Simulation summary

According to DFT-HSE06, EuCaH2Br2 (space group P4mm) has a calculated band gap of 2.77 eV.
According to DFT-r2SCAN, SrSi6 (space group Cmcm) has a calculated band gap of 0.00 eV.
According to DFT-HSE06, In2SrBa2As4 (space group C2/m) has a calculated band gap of 0.73 eV.
At the DFT-HSE06 level, cobalt(III) phosphate (CoPO4) (space group P2_1) shows a calculated band gap of 3.00 eV.
According to DFT-HSE06, MgSb2Se4 (space group C2/m) has a calculated band gap of 1.27 eV.
At the r2SCAN+rVV10 level, IrY10Sb5 (space group Pmc2_1) shows a calculated band gap of 0.00 eV.
According to r2SCAN+U, Cs3Li2PuCl9 (space group P-3m1) has a calculated band gap of 1.18 eV.
At the DFT-r2SCAN level, Ba2Zn3In2 (space group C2/m) shows a calculated band gap of 0.00 eV.
At the DFT-HSE06 level, BaMnSe2O8 (space group R-3) shows a calculated band gap of 3.98 eV.
At the GW (G₀W₀@r2SCAN) level, SrVO6P (space group P2_1/c) shows a calculated band gap of 5.08 eV.
At the DFT-HSE06 level, NaAuS4O14 (space group P21/c) shows a calculated band gap of 3.67 eV.
According to DFT-r2SCAN, AlGaPt2Fe2Ti2 (space group P-4m2) has a calculated band gap of 0.00 eV.
At the DFT-HSE06 level, TlPbO(AsO4) (space group C2/c) shows a calculated band gap of 3.66 eV.
At the DFT-HSE06 level, CuClF (space group Pmmn) shows a calculated band gap of 3.26 eV.
At the DFT-HSE06 level, (N2H5)2(C6O4Cl2) (space group P2_1/c) shows a calculated band gap of 2.43 eV.
According to DFT-HSE06, pyrargyrite (silver orthothioantimonite) has a calculated band gap of 1.65 eV. As measured, it has a band gap of 1.9 eV (approximate).